crystal & symmetry & case & method & remark & formation energy [eV/atom] \\
\hline
cubic CsPbBr3 & Pm-3m & - & PBEsol+D3(BJ) & - & -1.6 \\
ReMoS4 & P-3m1 & - & PBE+D3(BJ) & - & -0.7 \\
rhombohedral TlGa3AlSb5 & R3m & - & DFT-PBEsol & - & 0.0 \\
hexagonal Na2MgSn & P6_3/mmc & - & DFT-r2SCAN & doubtful: it includes the strain energy of another functional's geometry & -0.3 \\
V3Pd6Ni6Al & P-6m2 & - & DFT-PBE & - & -0.3 \\
orthorhombic W4Ni3 & Fmm2 & - & DFT-PBE & - & 0.1 \\
trigonal Ta3NbN4 & P3m1 & - & DFT-PBE & - & -0.8 \\
cubic Ba2OsGaO6 & Fm-3m & - & DFT-PBEsol & not the ground state & -2.1 \\
tetragonal CsAgO & I4/mmm & I4/mmm symmetry prior to optimization & MACE-MPA-0 (machine-learned potential) & - & -0.9 \\
cubic EuPtCu12 & Fm-3c & - & PBE+U & - & -0.1 \\
tetragonal MoCo2Al & P4/mmm & - & DFT-r2SCAN & doubtful: it includes the strain energy of another functional's geometry & -0.2 \\
Si2ZrTiO8 & Pmm2 & - & MACE-MPA-0 (machine-learned potential) & - & -2.8 \\
rhombohedral BiSbSTe2 & R3m & - & DFT-r2SCAN & doubtful: it includes the strain energy of another functional's geometry & -0.2 \\
Ga2AlN3 & P3m1 & P3m1 order with 33% unlike pairs & PBE+D3(BJ) & doubtful: it includes the strain energy of another functional's geometry & -0.9 \\
cubic Cs2CuAsBr6 & Fm-3m & - & DFT-PBEsol & - & -1.2 \\
cubic iron(II) orthogermanate & Fd-3m & - & DFT-PBEsol & - & -1.3 \\